First-principles data

## Sn2SeTe (No. 123), +2.25% biaxial (100) strain at constant perpendicular cell length
DFT-PBEsol results
elastic strain energy: 10.36 meV/atom
⟨σ_∥⟩ (tension positive): 2.443 GPa

## BaMoP2O8 (No. 12), +0.8% (001) biaxial strain
DFT-PBEsol results
elastic strain energy: 0.526 meV/atom
⟨σ_∥⟩ (tension positive): 1.048 GPa

## In3GaSb4 (No. 156), +4.5% (0001) biaxial strain
PET-MAD-S 1.6 (machine-learned potential) results
elastic strain energy: 37.04 meV/atom
⟨σ_∥⟩ (tension positive): 3.670 GPa

## CaCdZnO3 (No. 156), -4.5% biaxial (0001) strain at constant perpendicular cell length
DFT-PBEsol results
elastic strain energy: 46.33 meV/atom
⟨σ_∥⟩ (tension positive): -11.48 GPa

## Bi3SbTe6, sheet, +2% uniaxial strain along a shortest lattice vector
DFT-PBEsol results
elastic strain energy: 1.983 meV/atom
uniaxial stress as force per unit width (positive for tension): 1.032 N/m

## β-Mn2V2O7 (C2/m), +3% uniaxial strain along [100], other dimensions held
SevenNet-0 (machine-learned potential) results
elastic strain energy: 3.441 meV/atom
stress along the uniaxial loading direction (positive for tension): 2.642 GPa

## CdZn3S2Se2 (R3m), +1.2% biaxial strain in the (11-20) plane
DFT-PBEsol results
elastic strain energy: 2.341 meV/atom
⟨σ_∥⟩ (tension positive): 1.408 GPa

## NdGeSi (No. 74), -4.5% biaxial (001) strain at constant perpendicular cell length
PET-OMat-S (machine-learned potential) results
remark: doubtful: it relaxed to a cell whose proportions differ from the given one's by over 8%
elastic strain energy: 47.64 meV/atom
⟨σ_∥⟩ (tension positive): -8.758 GPa

## SiGe (R3m), -0.5% biaxial strain in the (0001) plane
GFN1-xTB (tight binding) results
elastic strain energy: 0.577 meV/atom
⟨σ_∥⟩ (tension positive): -0.806 GPa

## alpha-quartz SiO2 (No. 154), -1% (0001) biaxial strain
DFT-PBE results
elastic strain energy: 0.720 meV/atom
⟨σ_∥⟩ (tension positive): -0.899 GPa

## PtNi7Si8 (No. 8), -3% strain applied along the [010] axis
MACE-MPA-0 (machine-learned potential) results
elastic strain energy: 2.183 meV/atom
stress along the uniaxial loading direction (positive for tension): -1.851 GPa

## CoNiCu (I4mm), -2% biaxial strain in the (100) plane
PET-OMat-S (machine-learned potential) results
elastic strain energy: 9.352 meV/atom
⟨σ_∥⟩ (tension positive): -6.887 GPa

## RbW2O6 (No. 227), +1.6% (001) biaxial strain
DFT (LDA) results
remark: doubtful
elastic strain energy: 4.927 meV/atom

## KNaAl2Te4 (No. 97), -3% strain applied along the [001] axis
vdW-DF-cx results
elastic strain energy: 5.663 meV/atom
stress along the uniaxial loading direction (positive for tension): -2.032 GPa

## WNbTe4, atomically thin sheet, strained +2% along both in-plane axes
CHGNet 0.3.0 (machine-learned potential) results
elastic strain energy: -9.177 meV/atom
mean in-plane 2D stress (positive = tensile): -0.233 N/m

## wurtzite InAs (P63mc), -3% biaxial strain in the (0001) plane, other dimensions held
PET-OMat-S+D3(BJ) (machine-learned potential) results
elastic strain energy: 22.13 meV/atom
⟨σ_∥⟩ (tension positive): -4.443 GPa